[HISS] near-interfacial oxygen vacancy in the Al2SiO5/GaN(0001) system, 1.5 Å on the Al2SiO5 side of interface 2 (N-face GaN(000-1)/a-Al2SiO5), 2 Al + 1 Si coordinated site (remark: one site in one model; a metastable level in HSE06; the same calculation in HSE06 missed its lab check): defect transition level (+1/0) above EV of GaN = 2.57 eV
[TASK] near-interfacial nitrogen vacancy in the Si3N4/GaN(1-100) system, distance to interface 2 = 5.2 Å, in a-Si3N4, Si coordination number 3 (remark: one site in one model; a metastable level in HSE06; its rebonding leaves an atom further out short of a bond; the same calculation in HSE06 missed its lab check): defect transition level (+3/+2) above EV of GaN = 2.47 eV, defect transition level (+2/+1) above EV of GaN = 1.93 eV
[TASK] near-interfacial nitrogen vacancy in the SiO2/GaN(1-100) system, d = 6.2 Å from interface 1 into GaN, NN: 4 Ga (remark: one site in one model; a metastable level in HSE06; the same calculation in HSE06 missed its lab check): defect transition level (+3/+2) above EV of GaN = 0.06 eV
[r2SCAN] F on N's site with added H near the interface of Al2O3 on GaN(0001), 6.2 Å into the GaN from its (0001) gallium-face interface with Al2O3 (interface 1) (remark: one site in one model; the same calculation in HSE06 missed its lab check): defect transition level (+3/+1) above EV of GaN = 0.73 eV